Simulation summary

At the WC level, a two-dimensional crystal of alpha-titanium trichloride (No. 148) (1 ML) shows an electronic density of states near the Fermi level (within about 0.2 eV) of 0.678 states/eV per atom, a spin polarisation in the vicinity of the Fermi level of 99.95 % and a largest local magnetic moment (spin contribution) of 0.800 μB.
According to DFT-PBEsol, rhombohedral RuPdSi₄ (ruthenium palladium silicide) (No. 166) has a cell length a of 4.005 Å, a lattice constant c of 19.76 Å, a ρ of 5.804 g/cm^3, an average nearest-neighbor distance of 2.431 Å and a shortest interatomic distance d_min of 2.411 Å.
At the HSE03 level, the (110) tetragonal Pb₂SSe surface (No. 123) (6.0-Å-thick slab) shows an ionization potential of 4.48 eV.
At the DFT (LDA) level, the (111) CaF2-type cobalt disilicide surface (18.6-Å-thick slab) shows a calculated E_gap of 0.00 eV.